Simulation summary

CaPb$_{2}$SnTe$_{4}$ in P2/m, neutral antisite tin on the tellurium sublattice (Sn$_{\mathrm{Te}}$) (next to 1 Ca, 3 Pb and 2 Sn), 32 atoms per supercell, pure elements as reference; r2SCAN; formation energy: 2.4 eV
Co$_{7}$Ni$_{5}$ in Pmm2, neutral cobalt vacancy defect (Vac$_{\mathrm{Co}}$) (site 2 of 5), 36-atom cell, Co-rich growth conditions; PBEsol; formation energy: 2.0 eV